DFT results

| compound | symmetry | expt. | method | density ρ [g/cm³] | energy relative to competing phases [meV atom⁻¹] | cohesive energy per atom [eV atom⁻¹] |
|---|---|---|---|---|---|---|
| MgIn2GeN4 | Pmn21 | - | r²SCAN | 5.85 | 13 | 4.10 |
| CaO2 | C2/c | CaO2 (I4/mmm): density = 3.23 g/cm³ | r²SCAN | 3.24 | -5 | 4.75 |